Computed values

According to SCAN+rVV10, a neutral native gold interstitial (Au_i) in tetragonal Au2InAl3 [P-4m2, no. 115] (24-atom host supercell) has a density of states within about 0.4 eV of the Fermi energy of 0.246 states/eV per atom.
According to DFT (PBEsol), a neutral Se vacancy (site 4 of 4) in NaTi5Se8 [C2/m] (28-atom cell) has a density of states within about 0.4 eV of the Fermi energy of 0.699 states/eV per atom.
According to vdW-DF3-opt1, a substitutional silver impurity at the magnesium site (Ag_Mg) in tetragonal MgZrIn6 [P4/mmm, no. 123] (substitution level 1/4) has a density of states within about 0.4 eV of the Fermi energy of 0.497 states/eV per atom.
According to DFT (PBEsol), a substitutional antimony impurity at the tin site (Sb_Sn) (site 1 of 3) in hexagonal LaV6Sn6 [P6/mmm, no. 191] (substitution level 1/18) has a density of states within about 0.4 eV of the Fermi energy of 0.682 states/eV per atom.
According to SOGGA, a substitutional phosphorus impurity at the nitrogen site (P_N) (next to 6 Ta) in trigonal Ta2WMoN4 [P3m1, no. 156] (substitution level 1/16) has a density of states within about 0.4 eV of the Fermi energy of 0.307 states/eV per atom.
According to r2SCAN+SOC, tetragonal MgHfBi [I4/mmm, no. 139] has a density of states within about 0.4 eV of the Fermi energy of 0.420 states/eV per atom.
According to HSE06 hybrid DFT, trigonal CoSi4 [P3_121, no. 152] has a density of states within about 0.4 eV of the Fermi energy of 0.177 states/eV per atom.
At the vdW-DF2 level, a neutral yttrium-on-aluminum antisite (Y_Al) (site 2 of 3) in rhombohedral CaY2Al9 [R-3m, no. 166] (48-atom host supercell) shows a density of states within about 0.4 eV of the Fermi energy of 0.477 states/eV per atom.